- Mg3HgS4 in Cmmm: PET-OMat-S (machine-learned potential) (remark: doubtful: the cell is unstable against strain in DFT) B_0 73 GPa
- tetragonal Al2CuSe4 in P-42m: mBEEF D(E) averaged from about 0.2 eV below to about 0.2 eV above E_F 0.624 states/eV per atom
- tetragonal GeO4Sr2 in I4/mmm: HSE06 hybrid DFT calculated E_g 4.59 eV
- wurtzite SeZn, [1-100] axis strained uniaxially by +2%: GLLB-SC calculated E_g 2.23 eV; vs observed: unstrained SeZn (wurtzite, P63mc): band gap 2.83 eV
- tetragonal K2O4SiSr in I-42m: r2SCAN meta-GGA m_e* 0.49 mₑ
- monoclinic AlSe4W in C2/m: DFT (PBEsol) E_form -0.45 eV atom⁻¹
- tetragonal Fe2NiW in P4/mmm, at p = 7.5 GPa: optB88-vdW mean atomic volume 11.5 Å^3/atom
- orthorhombic Ir2Rh in Immm: DFT (PBEsol) B_0 360 GPa
- stannite CdCu2GeTe4: r2SCAN meta-GGA mean atomic volume 28.7 Å^3/atom
- BaSr7Si16 in Pm: r2SCAN meta-GGA (remark: doubtful) average electronic part of the relative permittivity 11.53, isotropically averaged refractive index n(λ → ∞) 3.396
- tetragonal Co2Cu2NiPt in P4/mmm, +1% biaxial (001) strain at constant perpendicular cell length: EAM (force field) E(ε) − E(0) 2.296 meV/atom, average of the two in-plane principal stresses (tension taken as positive) 3.051 GPa
- triclinic STe in P1, (001) in-plane biaxial strain of -2%: DFT (PBEsol) longest Te–X distance (X = first-shell neighbor) 2.575 Å, out-of-plane strain ε_⊥ for the (001) orientation 1.327 %
- tetragonal AlBaOSr2 in P4/mmm, lattice parameters set to BaSr2InO values: DFT (PBEsol) calculated E_g 0.00 eV
- monoclinic Cu2Ga2O3S in Cm: DFT (PBEsol) (remark: without LO-TO splitting) maximum zone-center phonon frequency (no LO-TO splitting) 606 cm-1
- monoclinic I4Li2Sr in C2/m, lattice parameters set to Li2CaI4 values: HSE06 hybrid DFT mean nearest-neighbour distance 2.788 Å, mean bond length between the Sr site and its 6 nearest neighbours 3.252 Å
- FeCo2Pt in P4/mmm: PBEsol+DMFT calculated E_g 0.00 eV
- trigonal IrMoO6Ru in P3m1, (0001) in-plane biaxial strain of +1%: mBEEF mean atomic volume 9.8 Å^3/atom
- In2Ga2N3Sb in Amm2: r2SCAN+SOC E_form 0.08 eV atom⁻¹
- orthorhombic Pt2Ta in Cmcm: PET-MAD-S 1.6 (machine-learned potential) (remark: without LO-TO splitting) maximum zone-center phonon frequency (no LO-TO splitting) 178 cm-1
- tetragonal Nb5Sn2W in P-4m2: PET-OMAD-S (machine-learned potential) (remark: without LO-TO splitting) maximum zone-center phonon frequency (no LO-TO splitting) 229 cm-1
- orthorhombic BiIZn in Cmcm, [001] axis strained uniaxially by +1.6%: r2SCAN+D3(BJ) mean atomic volume 35.9 Å^3/atom
- tetragonal KNa2O4V in I-42m, at p = 7.5 GPa: vdW-DF3-opt2 (remark: without LO-TO splitting) maximum zone-center phonon frequency (no LO-TO splitting) 836 cm-1
- tetragonal LaO2 in I4/mmm: DFT-LDA mean atomic volume 12.9 Å^3/atom
- In3AlP2As2 in P3m1, -4.5% uniaxial strain along [1-100]: r2SCAN meta-GGA mean atomic volume 25.1 Å^3/atom